Simulation summary

ZrSi₂GeO₈ (space group No. 10) by DFT-PBEsol (remark: doubtful) -> computed band-gap energy 1.41 eV
Au₂O₃ (gold sesquioxide) (space group No. 43), (010) face, 6.5 Å thin film by PW91 (remark: doubtful: the gap is so narrow that the bands may be crossed or inverted) -> computed band-gap energy 0.07 eV
Y-Ta-W compound YTaW₄ (space group No. 216) by DFT-PBEsol -> computed band-gap energy 0.00 eV
BiFeO₃ (bismuth iron oxide) (space group No. 161), (112̄0) face, 5.5 Å thin film by DFT-PBEsol (remark: not the ground state) -> computed band-gap energy 0.00 eV